With r²SCAN, we obtain for orthorhombic Hf2Ir5Ge in Pbam a unscreened plasma energy of free electrons of 2.47 eV, a least unscreened plasma energy over polarisations of 1.87 eV, a lowest plasmon of 15.53 eV, a sunlight absorbed by an opaque piece of 47 %, a daylight through a 10 nm film of 17 % and a width of hyperbolic range of 0.00 eV.
With r²SCAN, we obtain for orthorhombic Ni5P2 in Ibam a unscreened plasma energy of free electrons of 3.48 eV, a least unscreened plasma energy over polarisations of 2.96 eV, a lowest plasmon of 20.79 eV, a plasmonic quality −ε1/ε2 at 633 nm of 0.23, a sunlight absorbed by an opaque piece of 42 % and a daylight through a 10 nm film of 27 %.
With r²SCAN, we obtain for orthorhombic Ca5ScAu6 in Cmmm a unscreened plasma energy of free electrons of 5.33 eV, a least unscreened plasma energy over polarisations of 4.83 eV, a lowest plasmon of 10.92 eV, a plasmonic quality −ε1/ε2 at 633 nm of 1.1, a sunlight absorbed by an opaque piece of 32 % and a daylight through a 10 nm film of 53 %.
With r²SCAN, we obtain for tetragonal Sr2RhInN in P4/mmm a unscreened plasma energy of free electrons of 5.00 eV, a least unscreened plasma energy over polarisations of 4.33 eV, a lowest plasmon of 11.24 eV, a plasmonic quality −ε1/ε2 at 633 nm of 1.1, a sunlight absorbed by an opaque piece of 37 % and a daylight through a 10 nm film of 46 %.